DFT results

Formula & Symmetry & Case & Functional & Remark & Elastic Debye temperature [K] \\
\hline
MoIrAu & No. 11 & - & DFT-r2SCAN & - & 295.0 \\
La$_{3}$Ru$_{2}$Pb$_{3}$ & No. 12 & - & DFT-HSE06 & - & 203.7 \\
LuYAsSb & No. 160 & - & DFT-PBEsol & - & 277.5 \\
MnSnF$_{6}$ & No. 2 & - & DFT-PBEsol & - & 285.1 \\
LiCdBN$_{2}$ & No. 119 & - & DFT-HSE06 & - & 337.3 \\
CoMoSe4 & P2/c & - & DFT-PBEsol & - & 379.6 \\
In$_{2}$AlN$_{2}$As & No. 8 & - & PET-MAD-S 1.6 (machine-learned potential) & - & 375.9 \\
V$_{6}$Cr$_{5}$Zn & No. 71 & - & DFT-PBEsol & - & 439.0 \\
SrPb$_{2}$Te$_{3}$ & No. 164 & - & DFT-r2SCAN & - & 186.4 \\
Mo$_{4}$Mn$_{5}$CrFe$_{2}$ & No. 12 & - & DFT-r2SCAN & - & 538.1 \\
Rb$_{2}$PbSe$_{2}$O$_{8}$ & No. 166 & - & DFT-r2SCAN & - & 259.2 \\
Mg$_{2}$GaN & No. 166 & - & DFT-PBEsol & - & 411.7 \\
NiAs-type PtSb & No. 194 & - & DFT-HSE06 & - & 188.2 \\
KBaSb & No. 189 & - & DFT-PBEsol & - & 175.4 \\
NaCd$_{2}$AlTe$_{4}$ & No. 121 & - & DFT-PBEsol & - & 146.9 \\
Cu$_{2}$Ni & No. 63 & - & DFT-PBEsol & - & 419.6 \\
Cs2AgCuTe2 & P-6m2 & - & DFT-PBEsol & - & 173.1 \\
HfAu$_{4}$Cd & No. 12 & keeping the HfAu$_{4}$Zn lattice & DFT-r2SCAN & - & 215.7 \\
TaCoGa2 & Cmcm & - & DFT-HSE06 & - & 356.2 \\
SrScS$_{2}$ & No. 166 & keeping the CaScS$_{2}$ lattice & HSE12s & - & 477.3 \\
CdZrN$_{2}$ & No. 141 & - & DFT-PBEsol & - & 475.5 \\
CdPb$_{2}$SnS$_{4}$ & No. 12 & keeping the MgPb$_{2}$SnS$_{4}$ lattice & DFT-PBEsol & - & 232.8 \\
Lu2SnSe & R-3m & - & DFT-r2SCAN & - & 226.7 \\
CdV2O4 & Cmcm & - & DFT-PBEsol & not the ground state & 561.5 \\